DFT results

Compound & Space group & Case & Functional & Remark & H − HWZ [meV per atom] \\
\hline
rock-salt AlSb & Fm-3m & at 0.5 GPa & PET-OMat-S (machine-learned potential) & - & 199.0 \\
zinc-blende CdS & F-43m & at 3 GPa & r2SCAN meta-GGA & doubtful: it includes the strain energy of another functional's geometry & 2.06 \\
AlN & Fm-3m & at 10 GPa & LDA (VWN) & doubtful: it includes the strain energy of another functional's geometry & -30.90 \\
zinc-blende MgTe & - & at 3 GPa & PBE+D3 & - & 0.120 \\